Simulation summary

* aqueous conversion of [VO2F2]⁻ (tetrahedral, singlet) to [VO2F2(H2O)2]⁻ (octahedral, singlet), balanced with H2O(l): ωB97M-V/SMD//B3LYP-D4 with no outer waters (remark: not checked against measurements) standard Gibbs energy change at 25 °C 36.0 kJ/mol
* aqueous conversion of [Cu(C4H5NO4)(H2O)]⁻ (distorted T-shaped, singlet, ligand bound by 1 amine N and 1 carboxyl O) to [Cu(C4H6NO4)(OH)]⁻ (linear, singlet, ligand bound by 1 carboxyl O, protonated at amine N), balanced by liquid water; ligand, in any protonation state: iminodiacetate: r2SCAN-D4/SMD//B3LYP-D4 with no outer waters (remark: not checked against measurements) standard Gibbs energy change at 25 °C 8.9 kJ/mol
* aqueous conversion of [ZnF2(H2O)4] (octahedral, singlet) to [ZnF2(H2O)2] (tetrahedral, singlet), balanced with H2O(l): PBE0-D3(BJ)/SMD//B3LYP-D4 with no outer waters (remark: not checked against measurements) standard Gibbs energy change at 25 °C -14.0 kJ/mol
* aqueous conversion of [Zn(CH4N2S)(H2O)5]²⁺ (octahedral, singlet, ligand bound by 1 S) to [Zn(CH4N2S)(H2O)4]²⁺ (trigonal bipyramidal, singlet, ligand bound by 1 S), balanced by liquid water; ligand, in any protonation state: thiourea: r2SCAN-D4/SMD//B3LYP-D4 with no outer waters (remark: not checked against measurements) standard Gibbs energy change at 25 °C 3.0 kJ/mol
* the aqueous conversion of [Ni(CH3O3S)(H2O)5]⁺ (octahedral, triplet, ligand bound by 1 sulfuryl O) to [Ni(CH3O3S)(H2O)4]⁺ (octahedral, triplet, ligand bound by 2 sulfuryl O), balanced by liquid water; ligand, in any protonation state: methanesulfonate: LC-ωPBE-D3(BJ)/SMD//B3LYP-D4 with no outer waters (remark: not checked against measurements) standard Gibbs energy change at 25 °C 19.5 kJ/mol
* the aqueous conversion of [Cu(C2H5O7P2)(OH)(H2O)2]²⁻ (square pyramidal, doublet, ligand bound by 2 phosphoryl O, protonated at alcohol O and phosphoryl O) to [Cu(C2H5O7P2)(OH)(H2O)2]²⁻ (square planar, doublet, ligand bound by 1 phosphoryl O, protonated at alcohol O and phosphoryl O), ligand, in any protonation state: 1-hydroxyethane-1,1-diphosphonate: ωB97M-V/SMD//B3LYP-D4 with no outer waters (remark: not checked against measurements) standard Gibbs energy change at 25 °C 21.1 kJ/mol
* the aqueous conversion of [ScF2(H2O)4]⁺ (octahedral, singlet) to [ScF2(H2O)6]⁺ (dodecahedral, singlet), balanced by liquid water: PBE0-D3(BJ)/SMD//B3LYP-D4 with no outer waters (remark: not checked against measurements) standard Gibbs energy change at 25 °C 42.8 kJ/mol
* the aqueous conversion of [Cd(C2H4O7P2)(H2O)4]²⁻ (distorted octahedral, singlet, ligand bound by 2 phosphoryl O, protonated at alcohol O) to [Cd(C2H4O7P2)(H2O)3]²⁻ (trigonal bipyramidal, singlet, ligand bound by 2 phosphoryl O, protonated at alcohol O), balanced by liquid water; ligand, in any protonation state: 1-hydroxyethane-1,1-diphosphonate: ωB97M-V/SMD//B3LYP-D4 with no outer waters (remark: not checked against measurements) standard Gibbs energy change at 25 °C 2.3 kJ/mol
* the aqueous conversion of [RuF3(OH)(H2O)2]⁻ (octahedral, doublet) to [RuF3(OH)]⁻ (square planar, quartet), balanced by liquid water: ωB97M-V/SMD//B3LYP-D4 with no outer waters (remark: not checked against measurements) standard Gibbs energy change at 25 °C 22.2 kJ/mol
* the aqueous conversion of [Co(SO4)(H2O)5] (octahedral, quartet, ligand bound by 1 sulfuryl O) to [Co(SO4)(H2O)4] (octahedral, quartet, ligand bound by 2 sulfuryl O), balanced by liquid water; ligand, in any protonation state: sulfate: LC-ωPBE-D3(BJ)/SMD//B3LYP-D4 with no outer waters (remark: not checked against measurements) standard Gibbs energy change at 25 °C 5.5 kJ/mol
* the aqueous conversion of [TiF(OH)4]⁻ (trigonal bipyramidal, singlet) to [TiOF(OH)2]⁻ (tetrahedral, singlet), balanced by liquid water: LC-ωPBE-D3(BJ)/SMD//B3LYP-D4 with no outer waters (remark: not checked against measurements) standard Gibbs energy change at 25 °C -20.5 kJ/mol
* aqueous conversion of [Ce(SO4)2(H2O)6]⁻ (tricapped trigonal prismatic, doublet, ligand bound by 3 sulfuryl O) to [Ce(SO4)2(H2O)5]⁻ (capped square antiprismatic, doublet, ligand bound by 4 sulfuryl O), balanced by liquid water; ligand, in any protonation state: sulfate: LC-ωPBE-D3(BJ)/SMD//B3LYP-D4 with no outer waters (remark: not checked against measurements) standard Gibbs energy change at 25 °C -9.1 kJ/mol